Computed values

| Formula | Symmetry | System | Method | Remark | Result |
|---|---|---|---|---|---|
| trigonal BiIn3Au3Sb2 | P3m1 | (11-20) facet, thickness t = 4.6 Å | hybrid DFT (HSE06) | - | work function 4.33 eV |
| trigonal AlW2NbN4 | P3m1 | (11-20) facet, thickness t = 7.5 Å | DFT (PBEsol) | - | work function 3.84 eV |
| rhombohedral HfSe2 (hafnium diselenide) | R-3m | - | r2SCAN+D3(BJ) | doubtful | volume 25.7 Å³ per atom |
| CaPtP | P213 | neutral O interstitial, 24-atom cell, from the pure elements | hybrid DFT (HSE06) | doubtful: it includes the strain energy of another functional's geometry | formation energy -2.73 eV |
| BiPd2Ca2 | - | (100) slab, ~8 Å thick, indexed on the ordered crystal's axes | MS1 | doubtful | density of states within about 0.2 eV of the Fermi level 0.366 states/eV per atom |
| edgarite (Nb3FeS6) | P6322 | neutral Nb vacancy (site 1 of 2), 40-atom cell | PBEsol+DMFT | - | largest lasting moment of a d shell in the paramagnet 2.709 μB; largest instantaneous moment of a d shell 2.900 μB |
| Ga8P2As3Sb3 | P3m1 | neutral Sb interstitial, 48-atom cell | DFT (r2SCAN) | doubtful: the cell, or its vacuum, may be too small for this result | largest shift of a host atom 2.023 Å |
| trigonal PbTi2Ba3O9 | P-3m1 | - | hybrid DFT (HSE06) | - | computed widest gap near the Fermi level 3.342 eV; computed gap between filled and empty levels 3.342 eV |
| tetragonal AlZnFe2 | I-4m2 | - | DFT (r2SCAN) | - | density of states within about 0.2 eV of the Fermi level 0.532 states/eV per atom; mean Fermi velocity 4.483 10⁵ m/s; spin polarisation near the Fermi level -50.07 %; largest spin moment on one atom 2.681 μB |
| K2NaSbO4 | I-4 | (100) surface, 12.2 Å film | DFT (r2SCAN) | doubtful: it includes the strain energy of another functional's geometry | surface energy 0.34 J/m² |
| W3Mo | P4/nmm | (100) surface, 9.4 Å film | BEEF-vdW | - | work function 4.35 eV |
| tetragonal GaIn5Mg4 | P4/mmm | - | DFT (r2SCAN) | doubtful: the k-mesh, or the interpolation on it, may be too coarse | lattice constant a 3.239 Å; lattice constant c 21.52 Å |
| tetragonal Pd6ZrSc | P4/mmm | - | DFT (PBEsol) | doubtful | density of states within about 0.4 eV of the Fermi level 0.370 states/eV per atom |
| WV2O6 | P42/mnm | (100) surface, 9.3 Å film | DFT (PBEsol) | doubtful | work function 5.26 eV |
| trigonal MnLiKCl6 | P312 | - | PBEsol+DMFT | - | largest lasting moment of a d shell in the paramagnet 3.226 μB; largest instantaneous moment of a d shell 3.436 μB |
| tetragonal Pd9Hf2Mg | P4/mmm | neutral palladium vacancy (site 2 of 4), 24-site supercell, all Δμ = 0 relative to the elemental phases | r2SCAN+SOC | doubtful: it includes the strain energy of another functional's geometry | formation energy 2.07 eV |
| monoclinic scandium oxide | - | gold substituting for scandium (site 2 of 3), on 1 of 12 sublattice sites | DFT (PBEsol) | - | substitution energy 9.28 eV |
| orthorhombic Ga6VTi5 | Immm | neutral gallium vacancy (next to 4 Ga, 6 Ti and 2 V), 36-site supercell, all Δμ = 0 relative to the elemental phases | DFT-LDA | doubtful: it includes the strain energy of another functional's geometry | formation energy 2.69 eV |
| trigonal Sn2GaTi6 | P31m | neutral gallium-on-tin antisite defect, periodic cell with 27 atoms | DFT (PBEsol) | - | density of states within about 0.4 eV of the Fermi level 1.015 states/eV per atom |
| tetragonal LiRbSe | P4/nmm | (100) facet, thickness t = 6.8 Å | DFT (PBEsol) | - | surface energy 0.39 J/m² |
| hexagonal SnZr4C2Sb | P-6m2 | - | DFT (PBEsol) | - | volume 17.5 Å³ per atom |
| cubic strontium titanate | - | gold substituting for titanium, Au doping level: 12.5% | DFT (r2SCAN) | doubtful: the cell's symmetry or starting geometry may have kept it from a lower structure | mean distance from the doped site to its 6 nearest neighbours 2.030 Å |
| triclinic SnSi5 | P1 | arsenic substituting for silicon (site 8 of 10), on 1 of 30 sublattice sites | TPSS | doubtful: it includes the strain energy of another functional's geometry | substitution energy 0.55 eV |
| monoclinic In5AgAuNi5 | Cm | platinum substituting for nickel (site 1 of 3), on 1 of 15 sublattice sites | hybrid DFT (HSE06) | - | substitution energy -0.91 eV |